Simulation summary

When one Cl2 molecule in amorphous GeS2 network (at the top of the barrier in one periodic cell's bottleneck, closest contact 2.83 Å between Cl of the gas and S of the glass, opening centred 2.57 Å from the nearest atom of the undisturbed structure) is calculated with r2SCAN+rVV10 (remark: a learned potential made the glass; for the intact gas, which may also react with the glass), the rigid-host harmonic ω_max of the guest is 470 cm^-1, the 2nd highest harmonic frequency from the guest-only partial Hessian is 140 cm^-1, the 3rd highest harmonic normal-mode frequency of the gas species with the glass network fixed is 140 cm^-1, the 4th highest harmonic normal-mode frequency of the gas species with the glass network fixed is 110 cm^-1 and the 5th highest harmonic normal-mode frequency of the gas species with the glass network fixed is 100 cm^-1.